Task: estimate the r²SCAN result for Na2Cd(SO4)2·4H2O [P21/c].
Answer: Pugh's ratio B/G 1.95, longitudinal speed of sound 4.70 km s⁻¹, transverse elastic wave velocity v_t 2.59 km s⁻¹, mean sound speed 2.89 km s⁻¹, θ_D 395 K and minimum lattice thermal conductivity 1.2 W/(m·K)